O7 Sb2 Si2 (space group Fdd2)
functional: G0W0 from r²SCAN (with r²SCAN's spin-orbit coupling added)
calculated G0W0+SOC direct band gap: 7.06 eV
calculated Eg,dir − Eg (G0W0+SOC): 0.22 eV

lithium bismuth indium sulfide (Li2BiInS4) (space group P2/c)
functional: r²SCAN
magnetic moment: 0.00 μB/atom

In3 Li3 Pd1 Pt3 Sn1 Ti4 (space group Cm)
functional: r²SCAN+rVV10
shear modulus μ: 64 GPa
Young's modulus E: 167 GPa

bismuth rhodium oxide (Bi3Rh3O11) (space group P-3m1)
functional: Meep, on r²SCAN
wire-grid extinction ratio (ER) at λ = 248 nm: 40.9 dB
wire-grid polarizer transmittance at 248 nm: 42 %

tantalum aluminum germanide (Ta5AlGe2) (space group I4/mcm)
functional: r²SCAN
volumetric mass density: 13.39 g/cc
energy relative to competing phases: -28 meV/atom
E_coh per atom: 6.80 eV per atom
electronic density of states at the Fermi level N(EF): 0.18 per eV per atom

Mg2NbB6 (space group P6/mmm)
functional: r²SCAN
E_form: -0.42 eV per atom

Ga1 Rb1 Si7 Te12 (space group P1)
functional: HSE06
volume per atom: 46.0 Å³ per atom

strontium iridium oxide (Sr3IrO6) (space group P21/c)
functional: harmonic phonons in HSE06 (as a correction to r²SCAN's, with PBEsol+U's Born charges)
1D u_rms (Sr, 298 K, HSE06): 0.094 Å
average vibrational frequency of Sr (HSE06): 135 cm⁻¹